{"formula": "monoclinic Ba₆PdAg₅", "sg": "C2/m, no. 12", "case": "neutral V_{Ag} (next to 4 Ag, 8 Ba and 2 Pd), 36-atom cell", "xc": "DFT-r2SCAN", "mean outward shift of the defect site's first shell of neighbours [Å]": 0.008, "largest shift of a host atom [Å]": 0.019}
{"formula": "cubic Sc₂IrAg", "sg": "Fm3̄m, no. 225", "case": "neutral V_{Ag}, 32-atom cell", "xc": "DFT-PBEsol", "density of states within about 0.4 eV of the Fermi level [states/eV per atom]": 0.634}